Simulation summary

According to DFT-PBEsol, Ge$_7$Si$_5$C$_2$ in R3m has a formation energy of 0.36 eV per atom.
At the DFT (LDA) level, Mo4As5P in Cm (remark: doubtful: it includes the strain energy of another functional's geometry) shows a formation energy of -0.29 eV per atom.
According to DFT-PBEsol, La6CuAuAl6Si4 in P-62m has a formation energy of -0.62 eV per atom.
At the DFT-PBEsol level, LaPdBi$_2$ in P4/nmm shows a formation energy of -0.75 eV per atom.
According to SevenNet-0 (machine-learned potential), Ni$_2$CuIn$_2$ in P3m1 has a formation energy of -0.09 eV per atom.
According to BEEF-vdW, MgPt$_2$AlGa in Fmm2 (remark: doubtful: it includes the strain energy of another functional's geometry) has a formation energy of -0.72 eV per atom.
At the DFT-PBEsol level, NiSn$_4$ in Ccce shows a formation energy of -0.16 eV per atom.
According to SevenNet-l3i5 (machine-learned potential), In$_8$SiGe$_3$O$_4$ in C2 has a formation energy of -0.44 eV per atom.
At the DFT-r2SCAN level, Au5Cu4 in I4/mmm (remark: doubtful: it includes the strain energy of another functional's geometry) shows a formation energy of -0.03 eV per atom.
According to DFT-r2SCAN, Pt$_2$Pd$_{12}$CdAg in I4/mmm has a formation energy of -0.09 eV per atom.
According to DFT-PBEsol, Cd$_4$SiGeSe$_8$ in Amm2 has a formation energy of -0.46 eV per atom.
At the SevenNet-0 (machine-learned potential) level, Ni$_8$Te in I4/mmm shows a formation energy of 0.02 eV per atom.